First-principles data

4H-carborundum, V_C-V_C pair, 4H polytype, charge -1, spin 1/2, on the quasi-cubic site of C and the quasi-cubic site of C, about C1 symmetry, nucleus: Si with 3 C at 1.87 to 1.93 Å, 3.12 Å from the atom with the most spin
functional: PBEsol on HSE06 geometries
remark: the isotropic part lacks core polarization
isotropic ²⁹Si hyperfine coupling a: -94.6 MHz
axial ²⁹Si hyperfine coupling b (A∥ = a + 2b): -7.91 MHz

gas-phase reaction InMe2(acac) → InMe2 + acac, acac: acetylacetonato
functional: PBE0-D3(BJ)
remark: not checked against measurements
bond dissociation enthalpy at 298 K: 386.6 kJ/mol
reaction entropy at 298 K and 1 bar: 203 J/(mol K)

complexation equilibrium [Co(H2O)6]²⁺ + C6H4O2²⁻ ⇌ [Co(C6H4O2)(H2O)4] + 2 H2O in water, ligand, in any protonation state: catecholate
functional: r2SCAN-D4/SMD//B3LYP-D4 with no outer waters
remark: the same calculation in ωB97M-V/SMD missed its lab check; the method's mean absolute error on like measurements is 8.8 log units
log10 of the binding constant at 25 °C: 24.7

Si(100)-(2×1), with one NH2 and one H on each dimer, and every NH2 on the same side of the row, band of the scissor of NH2 bonded to Si (2 modes per cell) at the reacting site after the step N-H* + SiMe3(NMe2) → N-SiMe3* + HNMe2, 1.2 nm² cell
functional: r2SCAN+rVV10
remark: the product may have lower forms
harmonic wavenumber of the band's lowest mode: 1565 cm-1
harmonic wavenumber of the band's highest mode: 1571 cm-1

Pb-doped SiGe (F-43m, 7.3×10²⁰ cm⁻³, 3.12% of Ge sites substituted), non-SOC calculation, ordered alloy host at its undoped r2SCAN lattice constants, periodic neutral impurity array
functional: TASK on r2SCAN geometries
remark: not checked against measurements
computed band gap of the undoped host: 1.105 eV
computed gap between the doped cell's filled and empty bands (at the sampled k-points): 1.011 eV

Σ51 (117)[1-10] symmetric tilt grain boundary in diamond-cubic Ge
functional: DFT (PBEsol)
remark: not checked against measurements; may not be converged; may depend on the cell's size
work of separation: 1.62 J/m²

In-Ga-O in the amorphous phase (In:Ga at. ratio 1:5), O atom (bonded to 3 Ga; 2.64 Å from the defect) at interstitial H (charge -1; as H on metal; nearest metals Ga at 1.6 Å, Ga at 2.0 Å, Ga at 2.4 Å, In at 3.1 Å and Ga at 3.2 Å)
functional: HSE06 on r2SCAN geometries
remark: such values missed their lab check; a learned potential made the glass; usually not the lowest form at this charge
quadrupole coupling C_Q of ¹⁷O: 4.85 MHz

low-density a-InGaZnO4 (ρ = 5.24 g/cm³), Zn atom (bonded to 4 O; 3.74 Å from the defect) at interstitial H (charge -1; as H on metal; nearest metals Ga at 1.5 Å, Ga at 2.8 Å, Zn at 3.0 Å, Ga at 3.1 Å and Zn at 3.7 Å)
functional: HSE06 on r2SCAN geometries
remark: such values missed their lab check; a learned potential made the glass; usually not the lowest form at this charge
quadrupole coupling C_Q of ⁶⁷Zn: -33.1 MHz